Calculated properties

Calculations on RuAl2 (Fddd) (-2% biaxial strain in the (001) plane) with r²SCAN yield a longest distance from Ru to its first shell of neighbours of 2.661 Å and a strain normal to the (001) plane of 0.988 %.